formula; symmetry; system; method; remark; result
AlH(CH₃)Br on the Al-terminated (110) surface of Al₃Ti; -; -; r2SCAN+rVV10//rev-vdW-DF2; the same calculation in rev-vdW-DF2 missed its lab check on binding energies; "harmonic free energy of adsorption at 10 Pa (200 °C) -0.68 eV; harmonic free energy of adsorption at 10 Pa (300 °C) -0.41 eV; harmonic free energy of adsorption at 10 Pa (400 °C) -0.14 eV"
bare Ru(0001); -; "reaction HfCp(NMe2)3 → C11H22HfN3* + H* (by C-H scission; HfCp(NMe2)3 = (cyclopentadienyl)tris(dimethylamido)hafnium), 1.01 nm² cell"; r2SCAN+rVV10; crowded by its periodic images; "C-H distance at the transition state (a bond that the reaction breaks) 1.50 Å; lower bound on the transition state's imaginary frequency 964 cm-1; zero-point correction to the transition-state energy (relative to the separated reactants) -0.13 eV"
reaction Ir(EtCp)(cod)(g) + SiHCl3(g) + 7/2 H2(g) → IrSi(s) + cyclo[C(CHCH3)CHCHCHCH](g) + 2 C2H4(g) + C2H2(g) + 2 CH4(g) + 3 HCl(g); -; cod: 1,5-cyclooctadiene; CCSD(T) with measured sublimation enthalpies and rev-vdW-DF2's formation energy of the solid; -; reaction enthalpy at 298 K 3.18 eV
4H-SiC(0001), with one H on each top Si atom, after replacing 9.2 H per nm² by F; -; removal of one surface atom as CF4(g), surface area of 0.98 nm² per cell; rev-vdW-DF2//r2SCAN+rVV10; "not checked against measurements; a rebuilt layer, which a real surface needn't reach; an upper bound; on the hexagonally stacked one of this polytype's two terraces"; removal energy (at the easiest site found, with any ligands taken from the surface) 14.36 eV
orthorhombic HfSi(111); Pnma; outer planes as cut: Si/Hf/Si/Hf at depths of 0.0/0.7/0.8/1.1 Å, axes: 6.9 × 3.8 × 5.2 Å; optB88-vdW//rev-vdW-DF2; not checked against measurements; surface energy 1.91 J/m²
gaseous P(NH2)2; -; name: diamidophosphorus; ωB97X-D3(BJ); -; "zero-point energy 1.438 eV; lowest harmonic wavenumber 230 cm-1; highest harmonic wavenumber 3673 cm-1"
Hf₀.₅Zr₀.₅O₂ (polar orthorhombic Pca2₁) doped with Sm on 6.25% of the cation sublattice and charge-balanced by vacancies on 1.56% of O sites; -; zero pressure, one Hf₁₅Zr₁₅Sm₂O₆₃ SQS; r2SCAN+rVV10; -; "effective coordination number of Sm 6.4; mean bond length of Sm 2.320 Å; effective coordination number of Hf 6.7; mean bond length of Hf 2.132 Å; effective coordination number of Zr 6.6; mean bond length of Zr 2.141 Å"
hydroxylated α-Al2O3(0001), with 15.3 bridging OH per nm²; -; band of the antisymmetric deformation of CH3 bonded to Si (6 modes per cell) at the reacting site after the step O-H* + SiMe3Cl → O-SiMe3* + HCl, 1.4 nm² cell; rev-vdW-DF2; "such values missed their lab check in r2SCAN+rVV10; the product may have lower forms"; harmonic wavenumber (intensity-weighted mean) 1428 cm-1
amorphous In-Ga-Zn-O (In:Ga:Zn = 1:4:1); -; "In atom (neighbours O at 2.06, 2.11, 2.14, 2.20, 2.28 and 2.62 Å; nearest metal Ga at 3.01 Å), melt-quench model no. 2, without defects"; r²SCAN; "not checked against measurements; a learned potential made the glass"; initial-state In 1s binding-energy shift (relative to its element's mean in the defect-free film) -0.43 eV
amorphous In-Ga-Zn-O (In:Ga:Zn = 4:2:3); -; "O atom (neighbours In at 2.10 Å (which has 5 O), In at 2.15 Å (5 O), In at 2.21 Å (5 O), In at 2.52 Å (6 O); 2.56 Å from the defect) at an O vacancy (charge 0; the missing O was bonded to 3 In; nearest metals In at 1.5 Å, In at 2.1 Å, In at 2.5 Å, Zn at 2.8 Å and Zn at 3.3 Å)"; HSE06 ΔSCF on r2SCAN geometries; "not checked against measurements; a learned potential made the glass"; core-level O 1s binding-energy shift (relative to its element's mean in the defect-free film) -0.74 eV
layer of N adatoms on the Si-terminated C49-TiSi₂(021) surface (a < c < b setting); -; in-plane cell area 1.36 nm²; rev-vdW-DF2; the surface itself rearranges; "work function (9.6 per nm²) 4.45 eV; mean Bader charge per adsorbate (9.6 per nm²) -2.06 e"
wz-AlN:Zn,Zr with 16.7% Zn and 16.7% Zr as percentages of all cation sites; -; (0001) film, equibiaxial strain +3%, one SQS realization, cell contents Al₃₂Zn₈Zr₈N₄₈; r²SCAN; the same calculation in r2SCAN+rVV10 missed its lab check; "optical permittivity perpendicular to c 5.27; optical permittivity along c 5.46"